Simulation summary

At the DFT-PBE level, a (100)-oriented β-gallia surface in C2/m (slab thickness = 6.0 Å) (remark: doubtful: it includes the strain energy of another functional's geometry) shows an E_surf of 0.36 J/m².
According to DFT-PBE, a (11-20)-oriented BiYO3 surface in P3m1 (slab thickness = 5.6 Å) has an avg. NN distance rNN of 2.149 Å, a film thickness measured between the outermost atomic centers of 4.164 Å and a minimum atomic pair distance r_min of 2.066 Å.
According to PET-MAD-S 1.6 (machine-learned potential), Y4P2Se2S in P-42m has a V/N of 31.1 Å3/atom.
At the DFT-r2SCAN level, YLuSiGeO7 in P1 shows an average electron effective mass of 0.46 m_e.
At the HSE06@PBE level, a sheet of PbSeO3 in P21/m (1 layer) shows a calculated smallest direct gap of 4.940 eV. Experiment gives bulk PbSeO3 (P21/m) a band gap of 3.17 eV.
At the vdW-DF-C09 level, a (001)-oriented RuCo4 surface in C2/m (slab thickness = 5.3 Å) shows a N(E) within ~0.2 eV of EF of 1.582 states/eV per atom, a degree of spin polarisation around EF of -24.39 % and a largest single-site spin moment (m_max) of 1.458 μ_B.
At the PET-MAD-S 1.6+D3(BJ) (machine-learned potential) level, a (100)-oriented HfWO4 surface in P21 (slab thickness = 5.0 Å) shows an E_surf of 1.43 J/m².
According to DFT-PBE, the (001) surface of W in Pm-3n (5.7 Å film) (remark: doubtful) has a N(E) within ~0.2 eV of EF of 1.114 states/eV per atom.